Calculated properties

We ran HSE06-D3(BJ) on r²SCAN+rVV10 geometries on a bilayer of WSiGeN4 (N-Ge-N-W-N-Si-N from the bottom) on MoSi2N4 in AbBcBbA CaAbAaC stacking (sites labeled bottom to top, uppercase for anions and lowercase for cations, strained to the same lattice parameter) (remark: not checked against measurements; sensitive to the layer spacing, which this method didn't relax) and found that its stacking energy relative to AbBcBbA BcCaCcB is 6.64 meV per unit cell.
We ran optB86b-vdW on a bilayer of WSiGeN4 (N-Si-N-W-N-Ge-N from the bottom) in AbBcBbA AbBcBbA stacking (site order: bottom to top, uppercase = anion) (remark: not checked against measurements) and found that its stacking energy relative to AbBcBbA BcCaCcB is 60.79 meV per unit cell, its interlayer distance between facing atomic planes is 3.449 angstrom and its Δφ (electrostatic potential in vacuum, above minus below) is -985.4 mV.
We ran rev-vdW-DF2 on a parallel MoSi2N4 bilayer halfway between AbBcBbA BcCaCcB and AbBcBbA CaAbAaC stacking (strain: +4% biaxial, stacking order: bottom → top, anions: uppercase) (remark: not checked against measurements) and found that its stacking energy relative to AbBcBbA BcCaCcB is 15.87 meV per unit cell and its interlayer distance between facing atomic planes is 3.073 angstrom.
We ran optB86b-vdW on a parallel bilayer of WGe2N4 in AbBcBbA AbBcBbA stacking (site order: bottom to top, uppercase = anion) (remark: not checked against measurements) and found that its stacking energy relative to AbBcBbA BcCaCcB is 69.98 meV per unit cell and its interlayer distance between facing atomic planes is 3.434 angstrom.